[DFT (r2SCAN)] CdSiAsP (I212121), 1 + 1 superlattice: me* = 0.29 m_e